First-principles data

MFM capacitor at V = 0 (film: Pca21 HfO2 (001), both electrodes: W (110)), 8 cation planes thick, bcc W strained to fit the film, abrupt single-domain model, polarization counted from cubic fluorite, with 1/2 N added for each outermost cation at its top interface, polarized away from the top interface, at the interface that the polarization points away from / r²SCAN+rVV10 (remark: not checked against measurements) / areal density of Hf(film)–W(electrode) contacts 26.7 per nm² / minimum distance between Hf in the film and W in the electrode 2.98 Å / mean contact distance between the film's hafnium and the electrode's tungsten atoms 3.54 Å
a shorted capacitor of polar (Pca21) Hf0.5Zr0.5O2 (001) between W(110) electrodes, 8 cation planes thick, ordered alloy, bcc W strained to fit the film, single domain, polarization counted from cubic fluorite, with Ga in place of all the outermost cations and 1/2 O removed for each outermost cation at its top interface, polarized away from the top interface, at the interface that the polarization points toward / r²SCAN+rVV10 (remark: not checked against measurements; an interface reacted) / areal density of Hf(film)–W(electrode) contacts 13.9 per nm² / minimum distance between Hf in the film and W in the electrode 2.89 Å / mean contact distance between the film's hafnium and the electrode's tungsten atoms 3.28 Å
a shorted capacitor of polar (Pca21) Hf0.5Zr0.5O2 (111) between Ru(0001) electrodes, 6 cation planes thick, ordered alloy, hcp Ru strained to fit the film, abrupt single-domain model, polarization counted from cubic fluorite, with W in place of the metal of the electrode's first plane at its top interface, polarized toward the top interface, at the interface that the polarization points toward / r²SCAN+rVV10 (remark: not checked against measurements; the film became distorted at an interface) / areal density of Hf(film)–W(electrode) contacts 17.7 per nm² / minimum distance between Hf in the film and W in the electrode 2.91 Å / mean contact distance between the film's hafnium and the electrode's tungsten atoms 3.30 Å